Computed values

DFT-r2SCAN run on SrAl5 [F-43m], on the lattice of SrMg5 finished: directionally averaged bare plasma frequency = 6.518 eV, bulk resistivity × MFP, directional mean = 9.704 10⁻¹⁶ Ω m²
DFT-r2SCAN run on ordered Ba₀.₅Ca₀.₅ [Fd3̄m] finished: directionally averaged bare plasma frequency = 1.926 eV, bulk resistivity × MFP, directional mean = 44.70 10⁻¹⁶ Ω m²
DFT-r2SCAN run on BaGe₂ [R3̄m], at the lattice parameters of SrGe₂ (remark: doubtful: two programs disagree under PBEsol) finished: directionally averaged bare plasma frequency = 1.547 eV, basal-plane Drude plasma energy ħω_p = 1.455 eV, bulk resistivity × MFP, directional mean = 86.50 10⁻¹⁶ Ω m², resistivity–mean free path product in the basal plane = 91.16 10⁻¹⁶ Ω m²
DFT-r2SCAN run on Al₂AgNiRu [I4mm], (001) in-plane biaxial strain of +0.75% finished: directionally averaged bare plasma frequency = 4.933 eV, basal-plane Drude plasma energy ħω_p = 5.113 eV, intraband plasma energy for polarisation parallel to the c axis = 4.551 eV, bulk resistivity × MFP, directional mean = 12.37 10⁻¹⁶ Ω m², resistivity–mean free path product in the basal plane = 11.07 10⁻¹⁶ Ω m², ρλ along the c-axis = 16.15 10⁻¹⁶ Ω m²
DFT-r2SCAN run on IrAg3 [Pm-3m] finished: directionally averaged bare plasma frequency = 5.937 eV, bulk resistivity × MFP, directional mean = 8.499 10⁻¹⁶ Ω m²
DFT-r2SCAN run on SnRhSr [P4/nmm] finished: directionally averaged bare plasma frequency = 3.352 eV, basal-plane Drude plasma energy ħω_p = 3.489 eV, intraband plasma energy for polarisation parallel to the c axis = 3.061 eV, bulk resistivity × MFP, directional mean = 19.09 10⁻¹⁶ Ω m², resistivity–mean free path product in the basal plane = 17.04 10⁻¹⁶ Ω m², ρλ along the c-axis = 25.16 10⁻¹⁶ Ω m²
DFT-PBEsol run on WZn2Ag [P4/mmm] finished: directionally averaged bare plasma frequency = 5.902 eV, basal-plane Drude plasma energy ħω_p = 6.222 eV, intraband plasma energy for polarisation parallel to the c axis = 5.205 eV, bulk resistivity × MFP, directional mean = 12.21 10⁻¹⁶ Ω m², resistivity–mean free path product in the basal plane = 11.40 10⁻¹⁶ Ω m², ρλ along the c-axis = 14.22 10⁻¹⁶ Ω m²
DFT-PBEsol run on InLaC [P4/nmm] finished: directionally averaged bare plasma frequency = 4.797 eV, basal-plane Drude plasma energy ħω_p = 5.543 eV, intraband plasma energy for polarisation parallel to the c axis = 2.755 eV, bulk resistivity × MFP, directional mean = 14.21 10⁻¹⁶ Ω m², resistivity–mean free path product in the basal plane = 11.03 10⁻¹⁶ Ω m², ρλ along the c-axis = 33.64 10⁻¹⁶ Ω m²